Within PBEsol, a (100)-cut slab of Ca₂Ir₂In intermetallic (film thickness ~10 Å, plane indexed on the ordered lattice, Y replacing the outermost Ca atoms) is found to have an average nearest-neighbor distance ⟨d_NN⟩ of 2.659 Å, a vertical height h between the lowest and highest atoms of 9.210 Å and a nearest-neighbor distance between a substituted site and the rest of the film of 2.831 Å.
A neutral vacancy on the titanium sublattice (V_Ti) in Zr₂TiAl₃ intermetallic [P6₃/mmc] (supercell size: 36 atoms, reference: pure elements) was studied in PBEsol, where its defect formation energy equals 1.21 eV.
Within HSE06, Cs₂PtF₄BrCl [I4mm] (remark: doubtful: the cell and its end members may not have kept one structure) is found to have a mixing enthalpy with respect to I4/mmm Cs₂PtF₄Cl₂ and I4/mmm Cs₂PtF₄Br₂ of 1.183 meV/atom.
Within PET-MAD-S 1.6+D3(BJ) (machine-learned potential), ordered Hf₀.₆Ti₀.₄S₂ [C2/m] is found to have a min. optical phonon freq. at Γ (imag. as negative) of 42.72 cm-1.
A magnesium-for-zinc substitution (Mg_Zn) in Sc₄AgZn₂In intermetallic [R3̄m] (1/8 substitution) was studied in LDA (remark: doubtful: it includes the strain energy of another functional's geometry), where its ΔE_sub equals 0.57 eV.
Within r2SCAN+D3(BJ)-ATM, a selenium-for-iodine substitution (Se_I) (4-fold site) in ordered Rb₀.₆Li₀.₄I [Immm] (1/25 substitution) is found to have a calculated widest DOS gap near the Fermi level E_F of 2.854 eV and a calculated HOMO-LUMO gap of 0.967 eV.
Mg4La2PdPt [Amm2] was studied in HSE06, where its aggregate compressional wave velocity V_P equals 4.024 km/s, its polycrystalline transverse sound velocity equals 2.165 km/s and its θ_D^el equals 250.7 K.
A substitutional mercury atom (Hg_In) in body-centered tetragonal indium metal (1/32 substitution) was studied in HSE06, where its ΔE_sub equals 0.01 eV.